DFT results

Task: estimate the HSEsol result for cubic AlIn$_3$As$_4$ [P$\bar{4}$3m, #215].
Answer: calculated VBM–CBM gap 0.7 eV

Q: What does DFT-PBEsol give for a sheet of SnSb2S2Te2 (+1% biaxial strain in its plane)?
A: The min. optical phonon freq. at Γ (imag. as negative) is 32.65 cm^-1.

Task: estimate the DFT-HSE06 result for Al2AsP [P-4m2] (-1.5% uniaxial strain along [110]).
Answer: calculated minimum direct band gap 2.208 eV

Task: estimate the DFT-PBEsol result for tetragonal Mn$_3$Ga.
Answer: volume per atom 12 Å³ per atom